Calculated properties

crystal & case & functional & remark & result \\
\hline
bare Au(111) surface & ordered monolayer of the thiol C8H18S (R-SH → RS* + ½ H2, R = octyl), Γ = 3.92 molecules nm⁻², 2/cell & rev-vdW-DF2 & not checked against measurements; without the metal adatoms that real thiolates bind; without the herringbone reconstruction & reaction energy per molecule (from the uncoated surface and the gas, negative if favourable) -1.16 eV; reaction energy per area (from the uncoated surface and the gas, negative if favourable) -4.6 eV/nm² \\
4H-SiC & O interstitial defect, 4H polytype, charge -1, spin 1/2, about Cs symmetry, nucleus: C with 4 Si at 1.82 to 1.88 Å, 1.88 Å from the atom with the most spin & r2SCAN on HSE06 geometries & this charge is never the stable one; probably depends on the cell's size & net spin on the atom (in its Voronoi cell) 0.032 electrons \\